Calculated properties

DFT-PBEsol gives Ca2IrO4 (space group Cmce) a computed band gap of 0.0 eV.